Simulation summary

PBEsol run on antipolar orthorhombic (Pbca) ZrO₂ doped with 6.25 cat.% Ce, lattice-matched to the polar phase's (111) plane under +2% biaxial strain, own minimum-energy orientation, cation disorder from a single Zr₃₀Ce₂O₆₄ SQS (remark: not checked against measurements) finished: shortest pseudocubic lattice parameter = 5.106 Å, intermediate axis length of the pseudocubic unit cell = 5.131 Å, longest pseudocubic lattice parameter = 5.305 Å
r2SCAN-D4//ωB97X-D3(BJ) run on gaseous Ga(OH)2, name: dihydroxogallium (remark: not checked against measurements) finished: first vertical ionization energy = 8.83 eV, adiabatic ionization energy = 7.91 eV, vertical electron affinity = 1.45 eV, adiabatic electron affinity (EA_a) = 1.93 eV, vertical photodetachment energy of the anion = 2.34 eV
CCSD(T)//PBE0-D3(BJ) run on gas-phase reaction Mg(NEt2)2 → MgH(NEt2) + EtN=CHMe (remark: not checked against measurements) finished: heat of reaction at 298 K (ΔH, negative if exothermic) = 132.8 kJ/mol
RPBE//rev-vdW-DF2 run on CoCp(CO) adsorbed on Si-terminated CoSi2(111) (remark: the same calculation in rev-vdW-DF2 missed its lab check) finished: reaction energy to form it from solid cobalt and gaseous CH₄, H₂O and H₂ = 8.05 eV
LAK on r2SCAN geometries run on a-InGaZnO (In:Ga:Zn = 4:1:1), O atom (bonded to 1 In, 1 Ga and 1 Zn; 1.88 Å from the defect) at interstitial H (charge -1; as a hydroxyl; nearest metals Zn at 2.2 Å, In at 2.4 Å, In at 2.6 Å, Ga at 2.7 Å and Zn at 3.2 Å) (remark: such values missed their lab check; a learned potential made the glass; the structure isn't a minimum in HSE06; metals trap two of the electrons, and in HSE06 such forms are almost never as stable as charge +1; includes a lasting rearrangement of the glass) finished: ¹⁷O NMR quadrupolar coupling parameter C_Q = 4.98 MHz
r2SCAN-D4/SMD//B3LYP-D4 with no outer waters run on aqueous conversion of [Bi(NH3)3(H2O)3]³⁺ (roughly octahedral, singlet) to [Bi(NH3)3(H2O)2]³⁺ (square pyramidal, singlet), H₂O(l) used to balance the equation (remark: not checked against measurements) finished: change in standard Gibbs free energy at 25 °C = 5.6 kJ/mol
LAK on r2SCAN geometries run on In-Zn-O in the amorphous phase (In:Zn at. ratio 1:2), In atom (bonded to 5 O; to 6 O without the defect; 2.52 Å from the defect) at interstitial H (charge +1; as a hydroxyl; nearest metals Zn at 2.5 Å, In at 2.5 Å, In at 2.7 Å, In at 2.7 Å and In at 2.8 Å) (remark: such values missed their lab check, which had only other elements; a learned potential made the glass) finished: C_Q(¹¹⁵In) = 144 MHz
vdW-DF2 run on SiH3(NMe2) adsorbed on TiN(111), with a full layer of NH in the places of the next N, coverage 1.08 per nm², intact (remark: not checked against measurements; an idealized termination) finished: ΔE_ads (negative means binding) = -0.47 eV
rev-vdW-DF2 run on SiH₃Cl bound to the silicon-terminated (101̄1) face of hexagonal-phase MoSi₂ finished: adsorbate Si–H bond length = 1.49 Å, adsorbate Si–Cl bond length = 2.08 Å
HSE06 run on monoclinic HfO₂ in #14, P substituting for O (P_O), on O bonded to 3 Hf at 2.08 Å on average, magnetization 0 μB per cell at charge +3 and 1 μB per cell at charge +2, not the lowest-energy form at charge +3 (remark: it has rearranged away from the named sites; one charge is never the lowest (negative U); the host also self-traps holes; such energies were too low in their lab check) finished: E_em for hole capture at q = +2 (vertical, if radiative) = 0.96 eV, vertical photoionisation energy for hole release from charge state +3 = 4.53 eV
optB86b-vdW on r2SCAN geometries run on NV₂ in #162, Ru substituting for vanadium (Ru_V) (remark: not checked against measurements) finished: Ru impurity formation energy, referenced to bulk Ru and bulk V = 2.03 eV
r2SCAN+rVV10 run on Zr lattice-matched in-plane to an Ti(0001) substrate, coverage of 1 monolayer (remark: the slab's magnetism may be an artefact) finished: Φ = 4.42 eV, closest film–substrate contact to Ti, first film layer = 3.06 Å, abs(μ_spin) per atom (Hirshfeld, top layer) = 0.69 μB, top-layer ε_d relative to E_F = 1.56 eV
PBE0-D3(BJ)//ωB97X-D3(BJ) run on the gas-phase dissociative ionization e⁻ + S(NH2)2 → H2NS + NH2⁺ + 2 e⁻ (remark: not checked against measurements) finished: 0 K thermochemical threshold energy = 13.57 eV
r2SCAN run on CTi in #225, (100) surface, Ti site 2.21 Å under the highest surface atom, optimized 1×1 slab, 17.3 Å thick, cut between layers with spacing d = 2.16 Å, Ti + C termination at both top and bottom finished: out-of-plane displacement Δz from the bulk site (positive outward) = -0.02 Å, lateral displacement relative to the bulk-terminated position = 0.00 Å, Bader effective charge Q = 1.77 e, closest Ti-C contact = 2.132 Å
optB88-vdW//rev-vdW-DF2 run on reaction O2* → 2 O* on Ir(111) precovered with 1.9 (MeCp) per nm², lateral cell area: 1.61 nm² (remark: the same calculation in rev-vdW-DF2 missed its lab check on clean surfaces' barriers; the clean surface's cell may differ in width) finished: transition-state energy relative to that on the clean surface, both referenced to the gas phase = -0.23 eV
ωB97M-V//ωB97X-D3(BJ) run on dissociation of gaseous ZrOCl⁺ into ZrO and Cl⁺ (remark: not checked against measurements; a ground state's spin is unsure; spin-contaminated) finished: energy of dissociation at 0 K = 10.67 eV